Simulation summary

crystal, symmetry, case, functional, E_vac − EF [eV]
tetragonal CuMoTiHf, P4mm, "(110) surface, 4.6 Å thick film", mTASK, 3.69
Co5Ta4, -, "(100) surface slab, approx. thickness: 12 Å, orientation: {110} (parent cubic basis)", GGA-PBEsol, 4.10
orthorhombic MnCrV3, Cmcm, "(001) surface, 8.1 Å thick film", HSE06 hybrid DFT, 4.85
TaZrHfS6, -, "As-for-S substitution (As(S)) (next to 1 Hf and 2 Zr) in a sheet, sublattice concentration 1/18", r2SCAN meta-GGA, 5.32